Within HSE06, cubic NaAu3HfTe4 (P-43m) (+1.2% biaxial strain in the (001) plane) is found to have a density of 7.612 g cm⁻³, a mean distance to the closest neighbouring atom of 2.777 Å, a shortest center-to-vertex distance in the Te coordination polyhedron of 2.719 Å, a maximum first-shell bond length around tellurium of 2.976 Å and a strain component in the direction normal to (001) of -1.292 %.

Within r2SCAN, NbW5Mo2 (P42/mmc) is found to have a density of 15.56 g cm⁻³, a mean distance to the closest neighbouring atom of 2.744 Å, a cell length a of 6.360 Å and a cell length c of 6.352 Å.

rhombohedral Sn2LaTaO6 (R-3) was studied in HSE06, where its density equals 7.036 g cm⁻³, its mean distance to the closest neighbouring atom equals 2.093 Å, its cell length a equals 6.322 Å, its cell length c equals 13.36 Å and its Sn-site bond length averaged over the 6 nearest neighbours equals 2.481 Å.

Within r2SCAN, orthorhombic CuIrNi2Al4 (Pmm2) is found to have a density of 7.990 g cm⁻³, a mean distance to the closest neighbouring atom of 2.488 Å, a cell length a of 2.920 Å, a unit-cell edge length b of 4.140 Å, a cell length c of 8.270 Å and a Cu-site bond length averaged over the 14 nearest neighbours of 2.716 Å.

cubic SrB6 (Pm-3m) (-2.25% uniaxial strain along [110]) was studied in r2SCAN, where its density equals 3.481 g cm⁻³, its mean distance to the closest neighbouring atom equals 1.884 Å, its shortest center-to-vertex distance in the B coordination polyhedron equals 1.690 Å, its maximum first-shell bond length around boron equals 1.760 Å and its average transverse strain equals 0.561 %. As measured, unstrained SrB6 (Pm-3m) has a density of 3.42 g/cm³ (X-ray density).

Within PBEsol, MnFe3PtCo (Pmm2) (remark: doubtful) is found to have a density of 11.39 g cm⁻³, a mean distance to the closest neighbouring atom of 2.437 Å, a cell length a of 2.567 Å, a unit-cell edge length b of 3.530 Å, a cell length c of 7.666 Å and a Co-site bond length averaged over the 12 nearest neighbours of 2.507 Å.

Within HSE06, tetragonal PbSnO3 (I4/mcm) is found to have a density of 9.239 g cm⁻³, a mean distance to the closest neighbouring atom of 2.171 Å, a cell length a of 5.707 Å, a cell length c of 8.255 Å and a Pb-site bond length averaged over the 8 nearest neighbours of 2.742 Å. In the lab, PbSnO3 (phase not stated) shows a density of 8.1 g/cm³.

Within HSE06, tetragonal RbMg4As3 (P4/mmm) is found to have a density of 3.213 g cm⁻³, a mean distance to the closest neighbouring atom of 2.791 Å, a cell length a of 4.457 Å, a cell length c of 10.60 Å and a mean distance between the As site and its first-shell neighbors of 2.702 Å.

trigonal CrVHfN3 (P3m1) was studied in PBEsol, where its density equals 9.459 g cm⁻³, its mean distance to the closest neighbouring atom equals 2.083 Å, its cell length a equals 3.036 Å, its cell length c equals 7.115 Å and its Hf-site bond length averaged over the 6 nearest neighbours equals 2.191 Å.

Within r2SCAN, tetragonal NiPd5Si3 (I-4m2) is found to have a density of 8.407 g cm⁻³, a mean distance to the closest neighbouring atom of 2.414 Å, a cell length a of 4.012 Å, a cell length c of 16.57 Å and a Ni-site bond length averaged over the 4 nearest neighbours of 2.381 Å.

Within HSE06, tetragonal Cs2AgBr7 (I4/mmm) is found to have a density of 3.995 g cm⁻³, a mean distance to the closest neighbouring atom of 2.811 Å, a cell length a of 8.187 Å, a cell length c of 11.57 Å and a Cs-site bond length averaged over the 12 nearest neighbours of 4.113 Å.

Within r2SCAN, monoclinic AgMgInTe3 (Cm) is found to have a density of 5.128 g cm⁻³, a mean distance to the closest neighbouring atom of 2.781 Å, a cell length a of 15.15 Å, a unit-cell edge length b of 4.583 Å, a cell length c of 6.492 Å and a conventional-cell β of 115.2 °.

hexagonal SrIr2In9 (P6/mmm) was studied in r2SCAN, where its density equals 8.505 g cm⁻³, its mean distance to the closest neighbouring atom equals 2.846 Å, its cell length a equals 8.934 Å, its cell length c equals 4.252 Å and its Sr-site bond length averaged over the 20 nearest neighbours equals 4.059 Å.

tetragonal FeCo2Cd (P4/mmm) was studied in PBEsol, where its density equals 9.345 g cm⁻³, its mean distance to the closest neighbouring atom equals 2.584 Å, its cell length a equals 3.823 Å, its cell length c equals 3.478 Å and its Cd-site bond length averaged over the 14 nearest neighbours equals 2.746 Å.

Y3CuAg2Mg3 (P-62m) was studied in r2SCAN, where its density equals 5.024 g cm⁻³, its mean distance to the closest neighbouring atom equals 2.895 Å, its cell length a equals 7.648 Å, its cell length c equals 4.038 Å and its Mg-site bond length averaged over the 6 nearest neighbours equals 2.951 Å.

Within r²SCAN+rVV10, monoclinic ordered Mg0.5Hg0.5S (P21/m) is found to have a density of 4.804 g cm⁻³, a mean distance to the closest neighbouring atom of 2.430 Å, a cell length a of 6.184 Å, a unit-cell edge length b of 4.057 Å, a cell length c of 7.979 Å and a conventional-cell β of 93.37 °.

Within r2SCAN, BaYTi2O6 (P4/mmm) is found to have a density of 5.719 g cm⁻³, a mean distance to the closest neighbouring atom of 2.102 Å, a cell length a of 3.940 Å, a cell length c of 7.817 Å and an Y-site bond length averaged over the 12 nearest neighbours of 2.685 Å.

orthorhombic VBr2Cl (Ama2) was studied in r²SCAN+rVV10, where its density equals 3.868 g cm⁻³, its mean distance to the closest neighbouring atom equals 2.449 Å, its cell length a equals 6.036 Å, its unit-cell edge length b equals 6.456 Å, its cell length c equals 10.85 Å and its V-site bond length averaged over the 6 nearest neighbours equals 2.473 Å.

Within r2SCAN, trigonal Ti3TaZn2C2 (P3m1) is found to have a density of 7.192 g cm⁻³, a mean distance to the closest neighbouring atom of 2.296 Å, a cell length a of 3.066 Å, a cell length c of 13.60 Å and a Zn-site bond length averaged over the 12 nearest neighbours of 2.958 Å.

Zr4Pt4SiGe3 (Pm) was studied in r2SCAN, where its density equals 11.36 g cm⁻³, its mean distance to the closest neighbouring atom equals 2.599 Å, its cell length a equals 6.683 Å, its unit-cell edge length b equals 3.966 Å, its cell length c equals 7.670 Å and its conventional-cell β equals 90.32 °.

rhombohedral In6O (R-3m) was studied in r2SCAN, where its density equals 5.465 g cm⁻³, its mean distance to the closest neighbouring atom equals 2.375 Å, its cell length a equals 8.336 Å, its cell length c equals 21.35 Å and its mean distance between the In site and its first-shell neighbors equals 2.848 Å.

Sn2Se3Te (R3m) was studied in rVV10, where its density equals 5.867 g cm⁻³, its mean distance to the closest neighbouring atom equals 2.909 Å, its cell length a equals 4.041 Å, its cell length c equals 36.14 Å and its Sn-site bond length averaged over the 6 nearest neighbours equals 2.998 Å.

Within HSE06, cubic Cs2RbAsF6 (Fm-3m) (+1.2% biaxial strain in the (110) plane) is found to have a density of 4.137 g cm⁻³, a mean distance to the closest neighbouring atom of 2.376 Å, a shortest center-to-vertex distance in the Rb coordination polyhedron of 2.697 Å, a maximum first-shell bond length around rubidium of 2.741 Å and a strain component in the direction normal to (110) of -1.210 %.

monoclinic KScS2 (C2) was studied in r2SCAN, where its density equals 1.740 g cm⁻³, its mean distance to the closest neighbouring atom equals 2.611 Å, its cell length a equals 12.94 Å, its unit-cell edge length b equals 6.938 Å, its cell length c equals 6.580 Å and its conventional-cell β equals 106.7 °.